orthorhombic Pb2BiInS5 (#36) by r2SCAN+rVV10 => electrons per atom (filled shells, Pb 6s) 1.9, band centre from the valence band top (filled shells, Pb 6s) -7.00 eV, electrons per atom (filled shells, Pb 6p) 1.5, electrons per atom (filled shells, Bi 6s) 2.0, band centre from the valence band top (filled shells, Bi 6s) -9.81 eV, electrons per atom (filled shells, Bi 6p) 2.2
monoclinic Sc2Fe17C2 (#12) by r2SCAN => resistivity times mean free path along worst axis 32.1 ×10⁻¹⁶ Ω m², spin polarisation of current 71 %
Zr4PS5 (C2/m) by r2SCAN => permittivity at 633 nm (ε1) 4.8, permittivity at 633 nm (ε2) 9.2
trigonal ScTi3Sn2N2 (#156) by r2SCAN => resistivity times mean free path along worst axis 55.9 ×10⁻¹⁶ Ω m²
triclinic C17H15ClCuN2O2 (#2) by r2SCAN+rVV10 => nearest neighbours (H–C) 1.08 Å, nearest neighbours (C–O) 1.27 Å, nearest neighbours (N–C) 1.32 Å, nearest neighbours (C–C) 1.36 Å, nearest neighbours (Cu–O) 1.92 Å, nearest neighbours (H–Cl) 2.47 Å
tetragonal LaRhN (#131) by r2SCAN => absorption of a small sphere in water (400 to 700 nm) 23 μm²/μm³, absorption of a small sphere in water (700 to 1350 nm) 5.7 μm²/μm³
BaLuGe4N7 (P63mc) by r2SCAN shifted to the HSE06 gap => onset of direct absorption at 1 per μm 3.30 eV, theoretical onset above band gap 0.32 eV, onset of direct absorption at 10 per μm 4.92 eV, direct absorption at 589 nm 0.00 per μm, efficiency of an ideal solar cell 0.5 μm thick by direct absorption 2.1 %
Zr4Al11Ge (Pmmm) by r2SCAN => reflectance (450 nm) 54 %, reflectance (550 nm) 58 %, reflectance (633 nm) 58 %, reflectance (650 nm) 57 %
L21 Ru2HfSn by r2SCAN => energy of formation -0.68 eV/atom
Ba8Pt4Sc3O18 (Pm-3m) by r2SCAN => bulk modulus 114 GPa
C9H20Cl2N2O5Pt (P-1) by r2SCAN+rVV10 => cohesive energy with spin-orbit coupling 4.25 eV/atom
tetragonal Ti6MoRu (#139) by r2SCAN => field gradient Vzz (Mo) 0.96 ×10²¹ V/m², field gradient's asymmetry (Mo) 0.00, quadrupole coupling size (Mo) 0.513 MHz, highest NQR line (Mo) 0.154 MHz, field gradient Vzz (Ru) 1.53 ×10²¹ V/m², field gradient's asymmetry (Ru) 0.00
orthorhombic Ag2Ga (#63) by r2SCAN => nearest neighbours (Ag–Ga) 2.85 Å
monoclinic NaMn2Mo2O10H3 (#12) by r2SCAN+U => Neel temperature 9.8 K, mean field temperature 26 K, Curie Weiss temperature -20 K, magnon bandwidth 3.2 meV, fastest magnon speed 1.7 km/s
tetragonal Y2Cu2Al (#127) by r2SCAN => interband ε2 (3 eV) 10, interband ε2 (5 eV) 5.9
orthorhombic LaAu4Ga (#63) by r2SCAN => electrons per atom (filled shells, Ga 4s) 1.3, band centre from the Fermi level (filled shells, Ga 4s) -6.74 eV, electrons per atom (filled shells, Ga 4p) 2.4, band centre from the Fermi level (filled shells, Ga 4p) -3.51 eV